Calculated properties

Q: What does Tsu-Esaki tunnelling with the PBEsol/HSE06 barrier and PBEsol band mass give for the WC electrode on the HfO$_{2}$/SiO$_{2}$ bilayer (2.6 nm/0.5 nm) with 2 C at the O plane and 1 Y at the cap plane?
A: The base-10 logarithm of the gate leakage current density is -7.71 A/cm².

Q: What does Tsu-Esaki tunnelling with the PBEsol/HSE06 barrier and PBEsol band mass give for the TiN gate on 2.4-nm-thick HfO$_{2}$ and 0.5-nm-thick SiO$_{2}$ with 3 oxygen-plane and 4 contact-plane vacancies, a capping plane containing 1 Al and 2 Zr, and a second plane containing 3 O?
A: The base-10 logarithm of the gate leakage current density is -2.51 A/cm².